Simulation summary

TASK on r²SCAN geometries predicts that β-Ga2O3 (C2/m) with F on 5.56% of the O sites (3.2×10²¹ cm⁻³) (periodic array of neutral dopants, site beside 3 Ga (1 of them tetrahedral), at the undoped r2SCAN lattice, site symmetry m, no spin-orbit coupling) (remark: not checked against measurements; another form is close in energy, and other methods may prefer it) has an electron–dopant scattering potential (rms matrix element × cell volume) for states 0.87 Å⁻¹ apart and 1.74 eV from the band edge of 43 eV Å³.